Calculated properties

Task: estimate the r2SCAN+rVV10 result for Ni₃WP₅ [Pmn2₁].
Answer: heat of formation -0.39 eV/atom

Q: What does DFT (r2SCAN) give for In₄B [P2/m]?
A: The heat of formation is 0.06 eV/atom.

Q: What does DFT (r2SCAN) give for Al₄PtGe₅ [Cmcm]?
A: The heat of formation is -0.28 eV/atom.

Q: What does r2SCAN+rVV10 give for ZnGa2HfS6 [P-31m]?
A: The heat of formation is -0.94 eV/atom.

Q: What does DFT (r2SCAN) give for AlLaSr [I4/mmm]?
A: The heat of formation is -0.14 eV/atom.

Task: estimate the DFT (r2SCAN) result for InAuBaO₄ [C2/c].
Answer: heat of formation -1.61 eV/atom

Q: What does r2SCANh give for MnLiP [R3̄m]?
A: The heat of formation is -0.79 eV/atom.

Q: What does r2SCAN+rVV10 give for SnBiYO₆ [P1̄]?
A: The heat of formation is -2.15 eV/atom.